First-principles data

V3N2 (space group R-3c, rhombohedral)
functional: HSE06
remark: doubtful: it includes the strain energy of another functional's geometry
formation energy: -1.11 eV per atom

Zn3CdCsAs3 (space group Pmm2, orthorhombic)
functional: PBE0
calculated widest gap near the Fermi level: 1.270 eV
calculated gap between filled and empty levels: 1.270 eV

AuCoF6 (space group P-1)
functional: r2SCAN+rVV10
electron effective mass: 3.00 electron masses

NbLaBa2O6 (space group R-3, rhombohedral), neutral Ba monovacancy, 30-atom supercell
functional: r2SCAN
mean outward shift of the defect site's first shell of neighbours: 0.248 Å
largest shift of a host atom: 0.985 Å

AlGa2La4 (space group R-3m, rhombohedral), Cu replacing Ga, on 1 of 8 sublattice sites
functional: BLYP
remark: doubtful: it includes the strain energy of another functional's geometry
substitution energy: 0.95 eV

Ca6SeTe5(010) slab (space group C2/m, monoclinic), film thickness 19.8 Å
functional: vdW-DF3-opt2
electron affinity: 3.29 eV

RhInBr6 (space group C2, monoclinic), 2D form, 2-layer slab
functional: r2SCAN+rVV10
remark: doubtful
hole mass (harmonic mean over directions): 3.000 m_e

Cu4HfY(110) slab (space group P4/mmm, tetragonal), film thickness 9.4 Å
functional: AM05
remark: doubtful: it includes the strain energy of another functional's geometry
surface energy: 1.60 J/m²

Cu3Pt3Ag2 (space group R-3m, rhombohedral)
functional: PET-OMat-S (machine-learned potential)
volume: 14.8 Å³ per atom

AuCuSn2 (space group P-3m1)
functional: r2SCAN
density of states within about 0.4 eV of the Fermi level: 0.312 states/eV per atom

Ga2Pt2CaBa(11-20) slab (space group P-3m1, trigonal), film thickness 6.6 Å
functional: r2SCAN
work function: 3.04 eV

HfSn3S7Se (space group Cm), neutral Sn vacancy (next to 4 S and 2 Se), 24-atom cell
functional: r2SCAN+D3(BJ)
mean outward shift of the defect site's first shell of neighbours: -0.208 Å
largest shift of a host atom: 1.203 Å